crystal, symmetry, case, functional, result, measured
Ti₂ZnSn, I4̄m2, -, r²SCAN, lowest zone-centre optic mode frequency (negative when imaginary) 112.4 1/cm; ab-plane electron-phonon resistivity at room temperature 61.77 μΩ·cm; 300 K lattice-scattering resistivity along c 45.33 μΩ·cm; electron-phonon coupling constant λ 0.282; electronic MFP λe (T = 300 K) 5.278 nm, -
spinel nickel orthogermanate, -, -, PBEsol, max. atomic spin moment ms 1.562 Bohr magnetons, "ordered moment = 2.2 μB (cubic, for Ni, 4.2 K)"
Sc₃Zr₂TiCo₆, Cmmm, "+2.4% biaxial strain parallel to (001), zero out-of-plane strain", PBEsol, lowest zone-centre optic mode frequency (negative when imaginary) 93.15 1/cm, -
Pb₃CdTe₄, Pmmm, biaxially strained by +2% in the (001) plane, r²SCAN, lowest zone-centre optic mode frequency (negative when imaginary) -56.73 1/cm, -